Computed values

Crystal & Space group & System & Method & Remark & ΔE_sub [eV] \\
\hline
Co₅Mo₂Rh & Amm2 & niobium dopant on a molybdenum site (site 1 of 2), 1/8 substitution & r2SCAN & doubtful & -0.74 \\
N₃Ti₅V & Cmmm & sulfur dopant on a nitrogen site (site 4 of 4), 1/12 substitution & PBEsol & - & 2.53 \\